Computed values

wurtzite Al0.67Sc0.33N with 8.33% Ga on the cation sublattice, (0001) film, εxx = εyy = -1%, single SQS cell (Al28Sc16Ga4N48), single ferroelectric domain / LDA (remark: not checked against measurements) / stress-form piezoelectric constant (e33): 2.34 C/m2 / stress-form piezoelectric constant (e31): -0.80 C/m2 / stress-form piezoelectric constant (e15): -0.34 C/m2 / effective piezoelectric stress coefficient e31,f of a clamped film: -2.31 C/m2
wurtzite-structure AlN containing 4.17 at.% lithium and 4.17 at.% vanadium relative to total cations, zero external stress, random alloy modelled by one Al44Li2V2N48 SQS, no domain walls / HSE06 (remark: not checked against measurements) / stress-form piezoelectric constant (e33): 1.62 C/m2 / stress-form piezoelectric constant (e31): -0.56 C/m2 / stress-form piezoelectric constant (e15): -0.26 C/m2 / effective piezoelectric stress coefficient e31,f of a clamped film: -1.08 C/m2
polar orthorhombic (Pca21) ZrO2 with Sr on 6.25% of the cation sites and compensating vacancies on 3.12% of the O sites, with the dopants filling adjacent cation planes in turn, normal to the polar phase's c axis, stress-free, Zr30Sr2O62 cell, single domain, axis 1 the long one and 3 along the polarization as counted from fluorite / PBEsol (remark: not checked against measurements; functionals disagree widely) / stress-form piezoelectric constant (e33): -1.05 C/m2
wurtzite-structure AlN containing 12.5 at.% gallium and 12.5 at.% lutetium relative to total cations, zero external stress, random alloy modelled by one Al36Ga6Lu6N48 SQS, no domain walls / r²SCAN+rVV10 (remark: not checked against measurements) / stress-form piezoelectric constant (e33): 1.61 C/m2 / stress-form piezoelectric constant (e31): -0.62 C/m2 / stress-form piezoelectric constant (e15): -0.33 C/m2 / effective piezoelectric stress coefficient e31,f of a clamped film: -1.23 C/m2
wurtzite Al0.67Sc0.33N with 12.5% La on the cation sublattice, zero external stress, random alloy modelled by one Al26Sc16La6N48 SQS, no domain walls / r2SCAN (remark: not checked against measurements) / stress-form piezoelectric constant (e33): 2.11 C/m2 / stress-form piezoelectric constant (e31): -0.68 C/m2 / stress-form piezoelectric constant (e15): -0.38 C/m2 / effective piezoelectric stress coefficient e31,f of a clamped film: -1.86 C/m2
polar orthorhombic (Pca21) ZrO2 with Sc on 3.12% of the cation sites and Cl on 1.56% of the anion sites, stress-free, one quasi-random Zr31ScO63Cl cell, single domain, axis 1 the long one and 3 along the polarization as counted from fluorite / r2SCAN (remark: not checked against measurements) / stress-form piezoelectric constant (e33): -1.60 C/m2 / stress-form piezoelectric constant (e31): -2.14 C/m2 / stress-form piezoelectric constant (e32): -2.01 C/m2 / stress-form piezoelectric constant (e15): -0.36 C/m2 / stress-form piezoelectric constant (e24): 0.70 C/m2
wurtzite GaN with Mg on 12.5% of the cation sites and Ti on 12.5% of the cation sites, stress-free, one quasi-random Ga36Mg6Ti6N48 cell, single domain / LDA (remark: not checked against measurements) / stress-form piezoelectric constant (e33): 1.18 C/m2 / stress-form piezoelectric constant (e31): -0.49 C/m2 / stress-form piezoelectric constant (e15): -0.26 C/m2 / effective piezoelectric stress coefficient e31,f of a clamped film: -0.91 C/m2
polar orthorhombic (Pca21) HfO2 with La on 6.25% of the cation sites and Ta on 6.25% of the cation sites, stress-free, one quasi-random Hf28La2Ta2O64 cell, single domain, axis 1 the long one and 3 along the polarization as counted from fluorite / r²SCAN+rVV10 (remark: not checked against measurements) / stress-form piezoelectric constant (e33): -1.59 C/m2 / stress-form piezoelectric constant (e31): -1.82 C/m2 / stress-form piezoelectric constant (e32): -1.46 C/m2 / stress-form piezoelectric constant (e15): -0.26 C/m2 / stress-form piezoelectric constant (e24): 0.67 C/m2